{"compound": "O-vacancy defect near the HfO2(100) (orthorhombic)/SiO2 (amorphous) interface", "system": "0.3 Å into the orthorhombic HfO2 from interface 1, total charge +2, reaction: H in the O vacancy + H on a nearby anion → the vacancy + H2", "method": "r2SCAN", "remark": "one path at one site in one model; an end point may not be fully relaxed; the climb out of an intermediate well exceeds this barrier; more than one step, with one saddle converged; not checked against measurements", "forward barrier [eV]": 0.24}
{"compound": "Si3≡Si• dangling bond near the HfSiO4/Si(001) interface", "system": "0.6 Å into the Si from interface 1, the upper (001) face of Si against HfSiO4, total charge 0, reaction: Si• + H2S → Si-SH + H", "method": "HISS", "remark": "one path at one site in one model; a route with other bond changes is lower; the released atom ends up bonded, not free; an end point may not be fully relaxed; more than one step, with one saddle converged; the path dips below its start; not checked against measurements", "forward barrier [eV]": 0.78}
{"compound": "a Ga dangling bond (backed by three As) near the interface of Al2O3 on In0.5Ga0.5As(110)", "system": "1.2 Å into the In0.5Ga0.5As from interface 1, the upper (110) face of In0.5Ga0.5As against Al2O3, total charge 0, reaction: Ga-H + H′2 → Ga-H′ + HH′", "method": "HISS", "remark": "one path at one site in one model; not checked against measurements", "forward barrier [eV]": 0.80, "reverse barrier [eV]": 1.23, "reaction energy (final less initial state) [eV]": -0.43}
{"compound": "regular Si–O bond, near-interface, SiO2 on Si0.5Ge0.5(001), strained to Si", "system": "0.8 Å into the amorphous SiO2 from interface 1, total charge 0, reaction: Si-O + H2 → Si-H + H-O", "method": "HISS", "remark": "one path at one site in one model; not checked against measurements", "forward barrier [eV]": 3.15, "reverse barrier [eV]": 0.80, "reaction energy (final less initial state) [eV]": 2.35}